DFT results

a Ge dangling bond (backed by three Ge) with added F near the interface of GeO2 on Ge(001) (model 2), 2.3 Å into the Ge from interface 1; r2SCAN meta-GGA (remark: one site in one model; the site was built around H, so may be tight; a lower structure may be missing; not checked against measurements); passivation energy relative to F2 molecules (negative if exothermic) with the Fermi level at Ge midgap: -3.62 eV; ΔE_rxn for passivation (HF in, 1/2 H2 out, E_F at Ge midgap, neg. = exothermic): -0.80 eV
an In dangling bond (backed by two P and one O) with added F near the interface of HfO2 on In-terminated InP(001), 1.0 Å into the InP from interface 2, the lower cation-terminated (001) face of InP against HfO2; r2SCAN meta-GGA (remark: one site in one model; the site was built around H, so may be tight; a lower structure may be missing; not checked against measurements); passivation energy referenced to molecular F2 (negative = exothermic, E_F at mid-gap of InP): -3.30 eV; passivation reaction energy (negative if exothermic) from HF, releasing 1/2 H2, Fermi level at mid-gap of InP: -0.48 eV
V_O + 2F defect close to the Si4O5N2/Si(001) interface, 0.6 Å from interface 1 on the amorphous Si4O5N2 side; r2SCAN meta-GGA (remark: one site in one model; its depth differs with its charge; not checked against measurements); passivation energy relative to F2 molecules (negative if exothermic) with the Fermi level at Si midgap: -9.92 eV; passivation reaction energy (negative if exothermic) from 2 HF, releasing H2 (Fermi level at mid-gap of Si): -4.29 eV
an N dangling bond (backed by two Ga and one Al) with added F near the interface of SiO2 on the polar faces of Al0.25Ga0.75N, 1.1 Å into the Al0.25Ga0.75N from interface 2, the N face, (000-1), of Al0.25Ga0.75N against SiO2; HSE06 hybrid DFT (remark: one site in one model; the site was built around H, so may be tight; a lower structure may be missing; not checked against measurements); passivation energy referenced to molecular F2 (negative = exothermic, E_F at mid-gap of Al0.25Ga0.75N): -1.26 eV; passivation reaction energy (negative if exothermic) from HF, releasing 1/2 H2, Fermi level at mid-gap of Al0.25Ga0.75N: 1.65 eV
F at an O vacancy near the interface of amorphous Al2O3 with SnO(001), at a depth of 2.7 Å in the SnO from interface 1; r2SCAN+rVV10 (remark: one site in one model; includes a wider rearrangement of the stack; a lower state of another sort isn't counted; not checked against measurements); passivation energy referenced to molecular F2 (negative = exothermic, E_F at mid-gap of SnO): -3.23 eV; passivation reaction energy (negative if exothermic) from HF, releasing 1/2 H2, Fermi level at mid-gap of SnO: -0.41 eV